rev-vdW-DF2 run on p(2×2)-O on Ru(0001) at a quarter monolayer in hcp hollows, band of the Mo-Cl stretch of Cl bonded to Mo and Ru (one mode per cell) at the reacting site after the step MoO2Cl2 → MoO2Cl* + Cl*, 1.0 nm² cell (remark: such values missed their lab check in r2SCAN+rVV10; the product may have lower forms) finished: harmonic normal-mode frequency = 310 1/cm
DFT-r2SCAN run on amorphous In-Ga-Zn oxide (In:Ga:Zn = 1:4:1), Ga atom (bonded to 4 O; 3.41 Å from the defect) at interstitial H (charge +1; as a hydroxyl; nearest metals Ga at 2.4 Å, Ga at 2.4 Å, Ga at 2.8 Å, Zn at 3.0 Å and Ga at 3.1 Å) (remark: such values missed their lab check; a learned potential made the glass) finished: ⁷¹Ga quadrupolar coupling constant C_Q = 21.6 MHz, EFG asymmetry parameter η = 0.62
ωB97M-V/C-PCM//B3LYP-D4 run on cleavage of the Ge-H bond of Ge(GeH3)3-H (a cluster model of germanium) by HF2⁻ with NH4⁺ in aqueous solution, 3 further explicit waters, etchant at 1 mol/L, its parts already together, direct path with no adduct (remark: this method missed its lab check) finished: reactant-complex free energy at 25 °C, referenced to the free reactants = 40.9 kJ mol⁻¹, free energy barrier measured from the isolated reactants at 25 °C for forming Ge–F and breaking Ge–H with H transfer = 147.2 kJ mol⁻¹, Gibbs free energy of the product complex relative to the separated reactants at 25 °C = 28.3 kJ mol⁻¹
r2SCAN+rVV10 run on F-terminated m-ZrO2(-111) (18.0 F nm⁻²), reaction Zr(tfac)* + F* + Htfac(g) → Zr(tfac)2* + HF(g) (tfac = trifluoroacetylacetonate) at a top Zr atom (originally bonded to 6 F; already out on the surface, 6.4 Å from its lattice site), in a rebuilt form of the surface, 1.33 nm² cell (remark: not checked against measurements; crowded by its periodic images; the surface has many rebuilt forms, and lower ones may exist; the surface is metastable, as it has a lower form) finished: ΔE of ligand uptake = -0.57 eV